Compound; Space group; Case; Method; Remark; Result
Mg2Hf2Nb; I4/mmm; -; PET-OMat-S (machine-learned potential); doubtful: it relaxed to a cell whose proportions differ from the given one's by over 8%; frequency of the lowest Γ-point optical mode (negative values denote imaginary frequencies) 62.30 cm-1
Fe1 Pd5; P4/mmm; -; SevenNet-l3i5 (machine-learned potential); -; frequency of the lowest Γ-point optical mode (negative values denote imaginary frequencies) 50.34 cm-1
wurtzite magnesium telluride; -; -; DFT (r2SCAN); -; frequency of the lowest Γ-point optical mode (negative values denote imaginary frequencies) 41.70 cm-1
Au2 S4 Sn1 Zn1; I-42m; -; PET-MAD-S 1.6 (machine-learned potential); -; frequency of the lowest Γ-point optical mode (negative values denote imaginary frequencies) -55.04 cm-1
Ni3Pt4Cu; P4/mmm; -; MACE-MPA-0 (machine-learned potential); -; frequency of the lowest Γ-point optical mode (negative values denote imaginary frequencies) 51.46 cm-1
Sr2ZrPd3Sb4; P-4m2; -; DFT (r2SCAN); -; frequency of the lowest Γ-point optical mode (negative values denote imaginary frequencies) 14.59 cm-1
Co2 Cu7; P-31m; -; MACE-MPA-0 (machine-learned potential); -; frequency of the lowest Γ-point optical mode (negative values denote imaginary frequencies) 94.52 cm-1
HfTaAl; P63/mmc; -; hybrid DFT (HSE06); -; frequency of the lowest Γ-point optical mode (negative values denote imaginary frequencies) 81.49 cm-1
Al4 Ni3 Rh1; P4/mmm; -; DFT-PBEsol; -; frequency of the lowest Γ-point optical mode (negative values denote imaginary frequencies) 127.8 cm-1
cubic barium silicide; -; under biaxial strain of -0.75% in the (001) plane; SevenNet-0 (machine-learned potential); -; frequency of the lowest Γ-point optical mode (negative values denote imaginary frequencies) 32.32 cm-1
Mo1 Ni3; P6_3/mmc; -; EAM (force field); -; frequency of the lowest Γ-point optical mode (negative values denote imaginary frequencies) -91.00 cm-1
tin(IV) sulfide (SnS2); -; isolated sheet; DFT (LDA); -; frequency of the lowest Γ-point optical mode (negative values denote imaginary frequencies) 197.4 cm-1
SrCu2Ga2; P4/nmm; -; DFT-PBEsol; -; frequency of the lowest Γ-point optical mode (negative values denote imaginary frequencies) 33.70 cm-1
Pb3CGe2; P-4m2; -; MACE-MPA-0 (machine-learned potential); -; frequency of the lowest Γ-point optical mode (negative values denote imaginary frequencies) 26.52 cm-1
scheelite-type rubidium perrhenate; -; (100) biaxial strain, ε∥ = +3%, ε⊥ = 0; DFT (r2SCAN); -; "frequency of the lowest Γ-point optical mode (negative values denote imaginary frequencies) 40.18 cm-1; mean clamped-ion dielectric constant 2.459; orientationally averaged refractive index in the long-wavelength limit 1.568"
ordered In0.5Al0.5Sb0.25As0.75; P3m1; -; GAM; -; frequency of the lowest Γ-point optical mode (negative values denote imaginary frequencies) 36.88 cm-1